Computed values

beta-N₄Si₃, complex of a substitutional O impurity at the N site and a H interstitial defect (O_N–Hᵢ), N site with Si coordination number 3 and average bond distance 1.73 Å, supercell moment 0 μB for charge +2, 1 μB for charge +1 / DFT-r2SCAN (remark: one charge is never the lowest (negative U); the pair isn't bound at some charges; the carrier changes its orbital on the way; such barriers missed their lab check, and real ones can be far lower) / E_b,p (classical, CC diagram, q = +1 before capture) 0.51 eV
monoclinic HfO2 [P21/c], Sn on Hf's site next to interstitial H, net spin 1 μB at charge 0 and 0 μB at charge -1, in a metastable form at charge -1 / DFT-HSE06 (remark: one charge is never the lowest (negative U); such barriers missed their lab check, and real ones can be far lower) / height of the crossing point above the initial-state minimum in the configuration coordinate diagram, electron capture at q = 0 0.08 eV / Marcus barrier for conduction-band electron capture by the 0 charge state 0.06 eV
alpha-quartz O₂Si [P3₂21], complex of a substitutional P impurity at the Si site and interstitial O (P_Si–Oᵢ), N↑ − N↓ equivalent to 1 μB at q = 0 and 0 μB at q = -1, higher-lying local minimum at q = -1 / DFT-r2SCAN (remark: such barriers missed their lab check, and real ones can be far lower) / height of the crossing point above the initial-state minimum in the configuration coordinate diagram, electron capture at q = 0 0.70 eV / Marcus barrier for conduction-band electron capture by the 0 charge state 0.72 eV / Marcus activation energy for hole capture by the defect in charge state -1 0.32 eV